DFT results

## polar o-ZrO<sub>2</sub> (Pca2_1) with a cation sublattice that is 12.5% Mo and 6.25% vacant, the vacancies compensating the Mo, cell and ions relaxed to zero stress, single Zr<sub>26</sub>Mo<sub>4</sub>O<sub>64</sub> SQS cell, single-domain state, 1 along the long axis, 3 along P measured from the fluorite phase
PBEsol results
remark: not checked against measurements; functionals disagree widely
e33: -1.75 C/m²

## gas-phase dissociation InMe2(NCO)⁺ → InMe(NCO)⁺ + CH3
ωB97M-V//ωB97X-D3(BJ) results
remark: not checked against measurements
D(0 K): 0.65 eV

## gaseous MeNO2, name: nitromethane
PBE0-D3(BJ)//ωB97X-D3(BJ) results
remark: this method's mean absolute error is over its lab check's limit
adiabatic EA: 0.24 eV

## In-Ga-Zn oxide (amorphous, 1:3:2 metal atomic ratio), Ga atom (neighbours O at 1.82, 1.92 and 1.96 Å; nearest metal Zn at 3.07 Å; 1.81 Å from the defect) with the most spin in its sphere at an O vacancy holding one H (charge 0; as H on metal; the missing O was bonded to 1 In, 1 Ga and 1 Zn; nearest metals Zn at 1.8 Å, Ga at 1.8 Å, In at 2.5 Å, Ga at 3.1 Å and Zn at 3.2 Å)
HSE06 on r²SCAN geometries results
remark: not checked against measurements; a learned potential made the glass; this method's Ga and In couplings were 30 to 70% too small in two measured radicals; the isotropic part lacks core polarization; this form is never the stable one in HSE06
A<sub>iso</sub>(⁶⁹Ga): 2872 MHz
smallest-magnitude ⁶⁹Ga A-tensor principal value: 2798 MHz
⁶⁹Ga hyperfine coupling A<sub>yy</sub> (intermediate-magnitude principal value): 2799 MHz
⁶⁹Ga HFC tensor principal value of greatest magnitude: 3018 MHz